formula	symmetry	system	theory	remark	result	lab value
diamond cubic Si	Fd-3m	interstitial Cu	DD-RSH-CAM	a lower state may be missing; a less sure level; may be too deep; less sure for a partly filled d or f shell; this method missed its lab check	donor level (+/0) above Ev 1.00 eV; donor level (+/0) below Ec 0.09 eV	Si (Fd-3m): defect level below the conduction band 0.15 eV (for Cu, donor, interstitial Cu)
anatase TiO2	-	N_O center, charge -1	r2SCAN	-	Bader charge on a single O atom at 4.0 Å from the defect centre -1.16 e; mean QTAIM charge q(Ti) of 2 atoms 4.3 Å from the centre of the defect 2.32 e	-